## gallium mononitride, Si(N) center, charge 0, spin 1/2, about C1 symmetry, nucleus: Ga with 3 N at 1.91 to 1.93 Å and 1 Si at 2.31 Å, 2.31 Å from the atom with the most spin
r2SCAN on HSE06 geometries results
remark: the isotropic part lacks core polarization; in a test radical the isotropic part was over 25% off the all-electron value
A_iso(⁶⁹Ga): 158 MHz
axial hyperfine coupling constant b of ⁶⁹Ga (with A∥ = a + 2b): 62.8 MHz